Computed values

Within harmonic transition-state theory on optB88-vdW//rev-vdW-DF2, the decomposition of surface-bound CH3CH2CH2 to surface-bound CH3CH2CH and hydrogen adatom on Mo(321) (remark: the same calculation in rev-vdW-DF2 missed its lab check on barriers) is found to have a log10 of the forward rate constant in s⁻¹ (200 °C) of 5.7, a log10 of the forward rate constant in s⁻¹ (300 °C) of 6.9, a log10 of the forward rate constant in s⁻¹ (400 °C) of 7.7 and a log10 of the backward rate constant in s⁻¹ (300 °C, per site at unit coverages) of 5.5.
the reaction Ru(cymene)(chd)* + O* → Ru(cyclo[C(CH(CH2)(CH3))CHCHC(CH3)CHCH])(chd)* + OH* on Ru(10-15) precovered with 5.9 O per nm² (1.69 nm² cell, chd: 1,3-cyclohexadiene, cymene: p-cymene) was studied in harmonic transition-state theory on r2SCAN+rVV10//rev-vdW-DF2 (remark: the same calculation in rev-vdW-DF2 missed its lab check on clean surfaces' barriers; the layer rearranges into a higher form than its reference, and a lower one may exist; an adsorbed state may be short-lived; it may split as it lands; the search may have missed a lower arrangement of the layer; may be too fast, as any rise to the separated fragments isn't counted), where its log10 of the forward rate constant in s⁻¹ (200 °C, per site at unit coverages) equals 1.7, its log10 of the forward rate constant in s⁻¹ (300 °C, per site at unit coverages) equals 3.5 and its log10 of the forward rate constant in s⁻¹ (400 °C, per site at unit coverages) equals 4.8.